Simulation summary

When CH2C(CH)CH2* on Al/Cu-terminated η2-CuAl(001), Miller indices in the b < c < a setting is calculated with rev-vdW-DF2, the shortest bond from adsorbate C to surface Al is 1.96 Å, the shortest bond from adsorbate C to surface Cu is 2.18 Å, the C-H bond length within the adsorbate is 1.10 Å and the longest C-C bond length within the adsorbate is 1.45 Å.